{"compound": "zircon (ZrSiO4)", "system": "nitrogen substitutional on oxygen (N_O), charge 0, spin 1/2, about Cs symmetry, nucleus: O with 1 Si at 1.62 Å and 2 Zr at 2.13 to 2.27 Å, 2.81 Å from the atom with the most spin, mean of 2 alike", "method": "PBEsol on HSE06 geometries", "remark": "the sign means little, as η is near 1", "quadrupole coupling eQVzz/h of ¹⁷O [MHz]": -2.28}
{"compound": "anatase TiO2", "space_group": "I41/amd", "system": "Cu on Ti's site, charge 0, spin 3/2, about C2v symmetry, nucleus: O with 3 Ti at 1.92 to 2.00 Å, 3.83 Å from the atom with the most spin, mean of 4 alike", "method": "r2SCAN on HSE06 geometries", "remark": "a lower, rearranged state exists", "quadrupole coupling eQVzz/h of ¹⁷O [MHz]": -1.03, "net spin on the atom (in its Voronoi cell) [electrons]": 0.046}
{"compound": "theta-alumina", "space_group": "No. 12", "system": "oxygen vacancy (V_O), charge -1, spin 1/2, on the O site with 3 Al at a mean 1.79 Å, about Cs symmetry, nucleus: O with 3 Al at 1.81 to 1.86 Å, 4.18 Å from the atom with the most spin, mean of 2 alike", "method": "r2SCAN on HSE06 geometries", "quadrupole coupling eQVzz/h of ¹⁷O [MHz]": 2.36, "net spin on the atom (in its Voronoi cell) [electrons]": 0.030}
{"compound": "argutite (germanium dioxide)", "system": "fluorine–vacancy complex (F_O–V_Ge), charge -2, spin 1/2, about Cs symmetry, nucleus: O with 2 Ge at 1.77 to 1.78 Å, 2.79 Å from the atom with the most spin, mean of 2 alike", "method": "PBEsol on HSE06 geometries", "remark": "the sign means little, as η is near 1", "quadrupole coupling eQVzz/h of ¹⁷O [MHz]": -6.10}